Simulation summary

gallium monoarsenide, pair made of oxygen incorporated on the arsenic sublattice and an interstitial hydrogen atom, charge +2
functional: DFT (r2SCAN)
remark: such values missed their lab check; one k-point can split like atoms by about 0.3 eV
initial-state As 3d binding-energy shift from the perfect crystal (mean over 2 atoms 3.3 Å from the defect's centre): 0.40 eV
initial-state As 3d binding-energy shift from the perfect crystal (one atom 3.4 Å from the defect's centre): 0.65 eV
initial-state As 3d binding-energy shift from the perfect crystal (mean over 2 atoms 4.0 Å from the defect's centre, the lower in value of 2 sorts there): 0.43 eV
initial-state As 3d binding-energy shift from the perfect crystal (mean over 2 atoms 4.0 Å from the defect's centre, the higher in value of 2 sorts there): 0.49 eV
initial-state As 3d binding-energy shift from the perfect crystal (mean over 2 atoms 4.3 Å from the defect's centre): 0.59 eV
initial-state As 3d binding-energy shift from the perfect crystal (one atom 4.8 Å from the defect's centre): 0.58 eV